Compound, Case, Method, Remark, Result
amorphous gallium zinc oxide with an atomic Ga:Zn ratio of 1:2, "O atom (bonded to 1 Ga and 3 Zn; 2.89 Å from the defect) at interstitial H (charge -1; as H on metal; nearest metals Ga at 1.5 Å, Ga at 2.6 Å, Zn at 2.9 Å, Zn at 3.0 Å and Ga at 3.1 Å)", HSE06 on r2SCAN geometries, such values missed their lab check; a learned potential made the glass; usually not the lowest form at this charge; includes a lasting rearrangement of the glass, C_Q (e²qQ/h) of ¹⁷O 5.08 MHz
amorphous InGaZnO_x (In/Ga/Zn molar ratio 2/3/1), "O atom (bonded to 1 In and 2 Ga at 1.86 to 2.16 Å), pristine structure from quench run 7", r2SCAN with semicore states, such values missed their lab check; a learned potential made the glass, C_Q (e²qQ/h) of ¹⁷O 5.47 MHz
amorphous In-Ga-Zn oxide (In:Ga:Zn = 2:1:3), "O atom (bonded to 2 In, 1 Ga and 1 Zn; 3.03 Å from the defect) at interstitial H (charge -1; as H on metal; nearest metals Zn at 1.7 Å, Zn at 1.7 Å, Zn at 2.5 Å, Zn at 2.7 Å and In at 3.0 Å)", HSE06 on r2SCAN geometries, such values missed their lab check; a learned potential made the glass; usually not the lowest form at this charge; includes a lasting rearrangement of the glass, C_Q (e²qQ/h) of ¹⁷O 2.15 MHz
am-Ga₂O₃, "O atom (bonded to 3 Ga; 3.14 Å from the defect) at interstitial H (charge -1; as a hydroxyl; nearest metals Ga at 2.4 Å, Ga at 2.5 Å, Ga at 2.7 Å, Ga at 2.7 Å and Ga at 2.8 Å)", r²SCAN, such values missed their lab check; a learned potential made the glass; metals trap two of the electrons, C_Q (e²qQ/h) of ¹⁷O 5.62 MHz; quadrupolar asymmetry parameter ηQ 0.53
amorphous gallium zinc oxide with an atomic Ga:Zn ratio of 1:1, "O atom (bonded to 2 Ga and 2 Zn at 1.89 to 2.28 Å) (the higher in coupling of 2 such), pristine structure from quench run 4", LAK on r2SCAN geometries, such values missed their lab check; a learned potential made the glass, C_Q (e²qQ/h) of ¹⁷O 3.95 MHz
amorphous In-Ga-Zn oxide (In:Ga:Zn = 1:3:6), "O atom (bonded to 2 Ga and 1 Zn; 3.15 Å from the defect) at an O vacancy holding one H (charge -1; as H on metal; the missing O was bonded to 4 Zn; nearest metals Zn at 1.6 Å, Zn at 1.8 Å, Zn at 1.8 Å, Zn at 2.3 Å and Zn at 3.1 Å)", HSE06 on r2SCAN geometries, "such values missed their lab check; a learned potential made the glass; metals trap two of the electrons, and in HSE06 such forms are almost never as stable as charge +1", C_Q (e²qQ/h) of ¹⁷O 6.17 MHz
amorphous InGaZnO_x (In/Ga/Zn molar ratio 3/2/1), "O atom (bonded to 4 In; 3.67 Å from the defect) at interstitial H (charge +1; as a hydroxyl; nearest metals Ga at 2.3 Å, Zn at 2.5 Å, Ga at 2.7 Å, In at 2.7 Å and Ga at 3.0 Å)", HSE06 on r2SCAN geometries, such values missed their lab check; a learned potential made the glass, C_Q (e²qQ/h) of ¹⁷O 4.29 MHz
amorphous indium gallium oxide with an atomic In:Ga ratio of 1:5, "O atom (bonded to 3 Ga at 1.88 to 1.90 Å), pristine structure from quench run 6", r2SCAN with semicore states, such values missed their lab check; a learned potential made the glass, C_Q (e²qQ/h) of ¹⁷O 5.94 MHz
amorphous In-Ga-Zn oxide (In:Ga:Zn = 10:1:1), "O atom (bonded to 3 In and 1 Zn; 3.89 Å from the defect) at an O vacancy holding one H (charge +1; as H on metal; the missing O was bonded to 4 In; nearest metals In at 2.0 Å, In at 2.5 Å, In at 2.6 Å, In at 3.4 Å and In at 4.2 Å)", HSE06 on r2SCAN geometries, such values missed their lab check; a learned potential made the glass, C_Q (e²qQ/h) of ¹⁷O -2.55 MHz
a-InGaZnO₄ cooled at a rate of 270 × 10¹² K/s, "O atom (neighbours In at 2.03 Å (which has 5 O), In at 2.07 Å (5 O), In at 2.10 Å (6 O); 2.58 Å from the defect) at an O vacancy with one H 4.6 Å away (charge +1; as H on metal; the missing O was bonded to 1 In and 3 Zn; the metals nearest to the vacant site are Zn at 1.9 Å, Zn at 2.3 Å, In at 2.6 Å, Zn at 2.9 Å and Ga at 3.2 Å)", HSE06 on r2SCAN geometries, such values missed their lab check; a learned potential made the glass; includes a lasting rearrangement of the glass, C_Q (e²qQ/h) of ¹⁷O 5.35 MHz; quadrupolar asymmetry parameter ηQ 0.31
amorphous indium gallium oxide with an atomic In:Ga ratio of 2:1, "O atom (bonded to 2 In and 1 Ga at 1.82 to 2.07 Å), pristine structure from quench run 4", r2SCAN with semicore states, such values missed their lab check; a learned potential made the glass, C_Q (e²qQ/h) of ¹⁷O 5.10 MHz
amorphous indium gallium oxide with an atomic In:Ga ratio of 1:1, "O atom (neighbours Ga at 1.85 Å (which has 4 O), In at 2.10 Å (5 O), In at 2.18 Å (6 O); 3.98 Å from the defect) at an O vacancy (charge +2; the missing O was bonded to 3 Ga; nearest metals Ga at 2.0 Å, Ga at 2.2 Å, Ga at 2.3 Å, Ga at 3.2 Å and In at 3.5 Å)", HSE06 on r2SCAN geometries, such values missed their lab check; a learned potential made the glass, C_Q (e²qQ/h) of ¹⁷O 6.58 MHz; quadrupolar asymmetry parameter ηQ 0.35
amorphous gallium zinc oxide with an atomic Ga:Zn ratio of 1:5, "O atom (bonded to 3 Zn; to 4 Zn without the defect; 3.25 Å from the defect) at interstitial H (charge +1; as a hydroxyl; nearest metals Zn at 2.4 Å, Zn at 2.5 Å, Zn at 2.6 Å, Zn at 2.6 Å and Ga at 2.8 Å)", LAK on r2SCAN geometries, such values missed their lab check; a learned potential made the glass, C_Q (e²qQ/h) of ¹⁷O 3.03 MHz
amorphous In-Ga-Zn oxide (In:Ga:Zn = 1:3:2), "O atom (bonded to 1 In and 3 Zn; 3.96 Å from the defect) at interstitial H (charge +1; as a hydroxyl; nearest metals Ga at 2.4 Å, In at 2.5 Å, In at 2.5 Å, Zn at 2.7 Å and Ga at 2.9 Å)", r²SCAN, such values missed their lab check; a learned potential made the glass, C_Q (e²qQ/h) of ¹⁷O -2.43 MHz; quadrupolar asymmetry parameter ηQ 0.59
amorphous indium gallium oxide with an atomic In:Ga ratio of 1:2, "O atom (neighbours Ga at 1.84 Å (which has 4 O), Ga at 1.90 Å (4 O), Ga at 1.93 Å (4 O); 3.87 Å from the defect) at an O vacancy (charge +2; the missing O was bonded to 2 In and 1 Ga; nearest metals Ga at 2.2 Å, In at 2.5 Å, Ga at 2.5 Å, In at 2.9 Å and In at 3.5 Å)", HSE06 on r2SCAN geometries, such values missed their lab check; a learned potential made the glass, C_Q (e²qQ/h) of ¹⁷O 6.21 MHz; quadrupolar asymmetry parameter ηQ 0.26
amorphous InGaZnO_x (In/Ga/Zn molar ratio 1/2/1), "O atom (bonded to 2 Ga and 1 Zn; 2.45 Å from the defect) at interstitial H (charge -1; as a hydroxyl; nearest metals Ga at 2.3 Å, Ga at 2.3 Å, Zn at 2.8 Å, Zn at 3.0 Å and In at 3.0 Å)", LAK on r2SCAN geometries, "such values missed their lab check; a learned potential made the glass; metals trap two of the electrons, and in HSE06 such forms are almost never as stable as charge +1; includes a lasting rearrangement of the glass", C_Q (e²qQ/h) of ¹⁷O 4.21 MHz
amorphous InGaZnO_x (In/Ga/Zn molar ratio 2/1/1), "O atom (bonded to 1 In, 1 Ga and 1 Zn; 2.71 Å from the defect) at an O vacancy (charge +2; the missing O was bonded to 2 Ga and 1 Zn; nearest metals Ga at 1.8 Å, Zn at 1.9 Å, Ga at 2.7 Å, Ga at 2.7 Å and Ga at 3.4 Å)", LAK on r2SCAN geometries, such values missed their lab check; a learned potential made the glass, C_Q (e²qQ/h) of ¹⁷O 4.59 MHz
amorphous indium zinc oxide with an atomic In:Zn ratio of 2:1, "O atom (bonded to 2 In and 1 Zn; 1.67 Å from the defect) at interstitial H (charge -1; as a hydroxyl; nearest metals Zn at 2.5 Å, Zn at 2.6 Å, In at 2.7 Å, In at 2.8 Å and In at 2.9 Å)", r²SCAN, "such values missed their lab check; a learned potential made the glass; metals trap two of the electrons, and in HSE06 such forms are almost never as stable as charge +1; includes a lasting rearrangement of the glass", C_Q (e²qQ/h) of ¹⁷O 3.99 MHz; quadrupolar asymmetry parameter ηQ 0.71
amorphous indium zinc oxide with an atomic In:Zn ratio of 1:5, "O atom (bonded to 4 Zn; 3.17 Å from the defect) at interstitial H (charge +1; as a hydroxyl; nearest metals Zn at 2.4 Å, Zn at 2.4 Å, Zn at 2.5 Å, Zn at 2.8 Å and Zn at 2.8 Å)", HSE06 on r2SCAN geometries, such values missed their lab check; a learned potential made the glass, C_Q (e²qQ/h) of ¹⁷O 3.90 MHz
amorphous In-Ga-Zn oxide (In:Ga:Zn = 1:4:1), "O atom (bonded to 1 In and 2 Ga; 3.18 Å from the defect) at an O vacancy (charge +2; the missing O was bonded to 1 In, 1 Ga and 1 Zn; nearest metals Zn at 2.2 Å, In at 2.4 Å, Ga at 2.7 Å, Ga at 3.2 Å and Ga at 3.8 Å)", LAK on r2SCAN geometries, such values missed their lab check; a learned potential made the glass, C_Q (e²qQ/h) of ¹⁷O 4.30 MHz
amorphous indium zinc oxide with an atomic In:Zn ratio of 1:2, "O atom (bonded to 2 In and 2 Zn; 3.45 Å from the defect) at an O vacancy (charge 0; the missing O was bonded to 1 In and 3 Zn; nearest metals Zn at 1.6 Å, In at 1.6 Å, Zn at 2.2 Å, Zn at 2.8 Å and In at 3.3 Å)", HSE06 on r2SCAN geometries, such values missed their lab check; a learned potential made the glass; it may ionize in a larger cell, C_Q (e²qQ/h) of ¹⁷O 1.53 MHz
amorphous indium zinc oxide with an atomic In:Zn ratio of 1:3, "O atom (bonded to 2 In and 2 Zn; to 1 In and 2 Zn without the defect; 3.99 Å from the defect) at an O vacancy (charge +2; the missing O was bonded to 1 In and 3 Zn; nearest metals Zn at 2.1 Å, Zn at 2.1 Å, In at 2.5 Å, Zn at 2.8 Å and In at 3.3 Å)", LAK on r2SCAN geometries, "such values missed their lab check; a learned potential made the glass; the sign means little, as η is near 1", C_Q (e²qQ/h) of ¹⁷O 2.03 MHz
amorphous Ga-Zn oxide (Ga:Zn = 5:1), "O atom (bonded to 3 Ga at 1.86 to 1.90 Å) (the 2nd highest in coupling of 3 such), defect-free, quenched sample 7", r2SCAN with semicore states, such values missed their lab check; a learned potential made the glass, C_Q (e²qQ/h) of ¹⁷O 5.65 MHz
amorphous indium zinc oxide with an atomic In:Zn ratio of 1:1, "O atom (bonded to 3 In and 1 Zn at 2.11 to 2.26 Å), pristine structure from quench run 7", r2SCAN with semicore states, such values missed their lab check; a learned potential made the glass, C_Q (e²qQ/h) of ¹⁷O 2.71 MHz
amorphous InGaZnO_x (In/Ga/Zn molar ratio 5/1/6), "O atom (bonded to 1 In and 2 Zn at 1.90 to 2.09 Å), pristine structure from quench run 6", r2SCAN with semicore states, such values missed their lab check; a learned potential made the glass, C_Q (e²qQ/h) of ¹⁷O -3.17 MHz
amorphous In-Ga-Zn oxide (In:Ga:Zn = 1:1:4), "O atom (bonded to 2 Ga and 2 Zn at 1.84 to 2.25 Å), defect-free, quenched sample 6", r2SCAN with semicore states, such values missed their lab check; a learned potential made the glass, C_Q (e²qQ/h) of ¹⁷O -3.86 MHz
am-In₂O₃, "O atom (bonded to 5 In at 2.16 to 2.53 Å), pristine structure from quench run 5", r2SCAN with semicore states, such values missed their lab check; a learned potential made the glass, C_Q (e²qQ/h) of ¹⁷O -1.53 MHz
amorphous gallium zinc oxide with an atomic Ga:Zn ratio of 2:1, "O atom (bonded to 2 Ga and 1 Zn; 2.20 Å from the defect) at an O vacancy (charge 0; the missing O was bonded to 2 Ga and 1 Zn; nearest metals Ga at 1.6 Å, Zn at 1.8 Å, Ga at 2.3 Å, Ga at 2.5 Å and Zn at 3.4 Å)", HSE06 on r2SCAN geometries, such values missed their lab check; a learned potential made the glass, C_Q (e²qQ/h) of ¹⁷O 4.53 MHz
amorphous indium gallium oxide with an atomic In:Ga ratio of 3:1, "O atom (bonded to 2 In and 1 Ga; 3.95 Å from the defect) at an O vacancy (charge 0; the missing O was bonded to 3 In; nearest metals In at 1.6 Å, In at 1.8 Å, In at 2.3 Å, Ga at 3.6 Å and In at 3.8 Å)", LAK on r2SCAN geometries, such values missed their lab check; a learned potential made the glass, C_Q (e²qQ/h) of ¹⁷O 5.17 MHz
amorphous InGaZnO_x (In/Ga/Zn molar ratio 4/1/1), "O atom (bonded to 3 In; to 4 In without the defect; 3.21 Å from the defect) at interstitial H (charge -1; as a hydroxyl; nearest metals In at 2.6 Å, In at 2.7 Å, In at 2.7 Å, In at 2.7 Å and In at 2.7 Å)", r²SCAN, "such values missed their lab check; a learned potential made the glass; the structure isn't a minimum in HSE06; it may ionize in a larger cell; metals trap two of the electrons, and in HSE06 such forms are almost never as stable as charge +1", C_Q (e²qQ/h) of ¹⁷O 4.84 MHz; quadrupolar asymmetry parameter ηQ 0.09